In2CCl2 (P-3m1) by PET-MAD-S 1.6 (machine-learned potential) => B0 31 GPa
V4GeTe8 (F-43m) by SevenNet-l3i5 (machine-learned potential) => B0 44 GPa
Mg3ZnSTe3 (R3m) by MACE-MPA-0 (machine-learned potential) => B0 44 GPa
Ag2InGaGeO6 (C2) by B3LYP => B0 105 GPa
CaCdAgIn intermetallic (F-43m) by PET-OMAD-S (machine-learned potential) => B0 53 GPa
Hf2IrCo3 (R-3m) by GGA-PBEsol (remark: doubtful: it relaxed to a cell whose proportions differ from the given one's by over 8%) => B0 233 GPa
In5GaN6 (C222) by PET-MAD-S 1.6 (machine-learned potential) => B0 146 GPa
SiC3 (P31m) by GGA-PBEsol => B0 294 GPa
MgZr3Pt2CuAl2 (Amm2) by PET-OMat-S (machine-learned potential) => B0 124 GPa
InAl5P6 (R3) by GGA-PBEsol => B0 83 GPa
HfTaSi2CGe3 (Cm) by GGA-PBEsol => B0 107 GPa
ZrAlN2 (zirconium aluminum nitride) (I41/amd) by GGA-PBEsol => B0 253 GPa